According to PET-MAD-S 1.6 (machine-learned potential), In2Ga2N3As [P3m1] has an elastic constant C44 of 38.70 GPa, a Poisson's ratio (Hill average) of 0.328, a longitudinal speed of sound in a polycrystal of 5.383 km/s, a transverse speed of sound in a polycrystal of 2.724 km/s and an elastic Debye temperature of 360.7 K.

According to SevenNet-l3i5 (machine-learned potential), tetragonal RbMgCsF4 [I4mm] has an elastic constant C44 of 12.65 GPa, a Poisson's ratio (Hill average) of 0.258, a longitudinal speed of sound in a polycrystal of 3.582 km/s, a transverse speed of sound in a polycrystal of 2.045 km/s and an elastic Debye temperature of 256.2 K.